Q: What does WC give for Au2CdSn (space group Fm-3m)?
A: The formation energy per atom is -0.10 eV per atom.

Q: What does MACE-MPA-0 (machine-learned potential) give for InSnCu4 (space group F-43m)?
A: The formation energy per atom is 0.01 eV per atom.